## C13H16Ru in P-1, at 2 GPa
rVV10 results
computed E$_{g}$^dir: 3.028 eV

## cubic Ba$_{6}$SnO$_{8}$ in Fm$\bar{3}$m, using the Sr$_{6}$SnO$_{8}$ cell parameters
B1WC results
computed E$_{g}$^dir: 2.708 eV

## cubic ordered Cd$_{0.75}$Zn$_{0.25}$Se in P$\bar{4}$3m
GW (G0W0 from HSE06) results
computed E$_{g}$^dir: 1.970 eV

## Hf3ZrS8 in R-3m, +2.4% uniaxial strain along [1-100]
SCAN0 results
computed E$_{g}$^dir: 2.727 eV